DFT results

Formula & Space group & System & Theory & Surface energy σ [J m⁻²] \\
\hline
Ni$_3$PdP$_2$(21$\bar{3}$2) surface & P$\bar{6}$2m & treated as non-magnetic & r2SCAN meta-GGA & 1.08 \\
AsF$_5$ (arsenic(V) fluoride) & R32 & (01$\bar{1}$2) surface plane & r2SCAN+rVV10 & 0.10 \\